Computed values

Q: What does GLLB-SC give for CsK2Ag3As2 (R-3m)?
A: The calculated offset of the lowest direct bandgap above the fundamental bandgap with the GLLB-SC functional is 0.00 eV.

Task: estimate the GLLB-SC result for S8Sb4Si (F-43m, no. 216).
Answer: calculated offset of the lowest direct bandgap above the fundamental bandgap with the GLLB-SC functional 0.53 eV